DFT results

compound & case & functional & longest C-C bond length within the adsorbate [Å] & longest C-F bond length within the adsorbate [Å] \\
\hline
Rh(hfac)(CO)2 adsorbed on Rh(211) precovered with 5.6 NH per nm² & 1.78 nm² cell, hfac: hexafluoroacetylacetonate & rev-vdW-DF2 & 1.54 & 1.36 \\